DFT-r2SCAN predicts that AlB2-type CrB2 has an average self-force constant of Cr of 199 N/m and an average self-force constant of B of 298 N/m.

r2SCAN+U gives RuSnCrO6 (P4_2nm) an average self-force constant of Cr of 319 N/m, an average self-force constant of Sn of 381 N/m, an average self-force constant of Ru of 534 N/m and an average self-force constant of O of 231 N/m.

DFT-r2SCAN predicts that Cs2Zr(IO3)6 (R-3) has an average self-force constant of Cs of 40 N/m, an average self-force constant of Zr of 340 N/m, an average self-force constant of I of 606 N/m and an average self-force constant of O of 213 N/m.

DFT-r2SCAN predicts that SrPd3O6 (Cmmm) has an average self-force constant of Sr of 157 N/m, an average self-force constant of Pd of 432 N/m and an average self-force constant of O of 222 N/m.

DFT-r2SCAN predicts that Sr2H3I (P-3m1) has an average self-force constant of Sr of 81 N/m, an average self-force constant of H of 39 N/m and an average self-force constant of I of 44 N/m.

DFT-r2SCAN gives Dy3WO9B (P6_3) an average self-force constant of Dy of 221 N/m, an average self-force constant of W of 697 N/m, an average self-force constant of B of 656 N/m and an average self-force constant of O of 264 N/m.

DFT-r2SCAN gives MnLaSbO (P4/nmm) an average self-force constant of La of 153 N/m, an average self-force constant of Mn of 95 N/m, an average self-force constant of Sb of 114 N/m and an average self-force constant of O of 115 N/m.

DFT-r2SCAN gives AlCo4Mn3 (I4/mmm) an average self-force constant of Mn of 205 N/m, an average self-force constant of Co of 185 N/m and an average self-force constant of Al of 169 N/m.